With r2SCAN-L, we obtain for SrAl4Ga2 (Pmm2) (remark: doubtful: it includes the strain energy of another functional's geometry) an alloy formation enthalpy from the P4/mmm parent compounds SrGa6 and SrAl6 of -24.63 meV per atom.